DFT results

Within r2SCAN, rhombohedral Tl5BiF8 (R-3m, #166) is found to have a 6s orbital population per Tl atom (occupied states) of 1.9, a band center ε_6s − E_VBM of occupied Tl states of -2.61 eV, a 6p orbital population per Tl atom (occupied states) of 0.5, a band center ε_6p − E_VBM of occupied Tl states of -2.86 eV, a 6s orbital population per Bi atom (occupied states) of 1.8 and a band center ε_6s − E_VBM of occupied Bi states of -7.67 eV.

tetragonal RhPt6Cu2 (P4_2/mnm, #136) was studied in r2SCAN, where its 4d orbital population per Rh atom (occupied states) equals 8.2, its occupied Rh 4d band center relative to the Fermi level equals -2.66 eV, its 5d orbital population per Pt atom (occupied states) equals 8.9, its occupied Pt 5d band center relative to the Fermi level equals -3.48 eV, its 3d orbital population per Cu atom (occupied states) equals 9.7 and its occupied Cu 3d band center relative to the Fermi level equals -2.34 eV.

monoclinic RbYb(SO4)2 (P2/c, #13) was studied in r2SCAN, where its 4p orbital population per Rb atom (occupied states) equals 6.0, its band center ε_4p − E_VBM of occupied Rb states equals -7.92 eV, its 5d orbital population per Yb atom (occupied states) equals 1.2, its band center ε_5d − E_VBM of occupied Yb states equals -4.33 eV, its 4f orbital population per Yb atom (occupied states) equals 13.1 and its band center ε_4f − E_VBM of occupied Yb states equals -1.35 eV.

monoclinic CoPd2Te6 (C2/m, #12) was studied in r2SCAN+rVV10, where its 3d orbital population per Co atom (occupied states) equals 8.0, its occupied Co 3d band center relative to the Fermi level equals -1.73 eV, its 4d orbital population per Pd atom (occupied states) equals 9.1, its occupied Pd 4d band center relative to the Fermi level equals -3.94 eV, its 5s orbital population per Te atom (occupied states) equals 1.9 and its occupied Te 5s band center relative to the Fermi level equals -11.68 eV.